Simulation summary

crystal & symmetry & functional & remark & result \\
\hline
rhombohedral Sr₂AsBr & #166 & LDA & - & volume 30.3 Å³ per atom \\
InBiSi2O7 & C2 & MACE-MPA-0 (machine-learned potential) & without LO-TO splitting & top optical phonon 1013 cm⁻¹ \\